First-principles data

| formula | system | method | remark | result |
|---|---|---|---|---|
| slab model of the orthorhombic Pca21 HfO2 (110) surface (free-standing, 5 cation layers) | polar axis [001], no adsorbates | HSE06 on r2SCAN+rVV10 geometries | not checked against measurements; the k-mesh can miss a band edge | E_vac − E_VBM at the surface with the higher E_vac 6.16 eV; lower of the two faces' vacuum levels minus the valence band edge energy 6.06 eV; electron affinity of the surface with the higher vacuum level 1.63 eV; electron affinity of the surface with the lower vacuum level 1.52 eV; theoretical bandgap energy (counting any surface states) 4.5 eV |
| free-standing Hf0.5Zr0.5O2 slab (parent phase: monoclinic P21/c, orientation: (110), cation layers: 8) | ordering: alternating Hf/Zr planes, biaxial strain: +1.5%, adsorbates: none | HSE06 on r2SCAN+rVV10 geometries | this method missed its lab check; the k-mesh can miss a band edge | ionization energy from the bulk VBM at the surface with the higher vacuum level 6.76 eV; IE from the bulk valence band edge (lower-E_vac face) 6.74 eV |
| free-standing ZrO2 slab (parent phase: monoclinic P21/c, orientation: (-101), cation layers: 8) | 2 O removed per 35 Å² of each surface, with 2 F added in place of each | one-shot HSE06 on r2SCAN+rVV10 orbitals and geometries | not checked against measurements; the k-mesh can miss a band edge | ionisation energy I (mean of top and bottom faces) 9.37 eV; average electron affinity (EA) of the top and bottom surfaces 3.87 eV; theoretical bandgap energy (counting any surface states) 5.5 eV |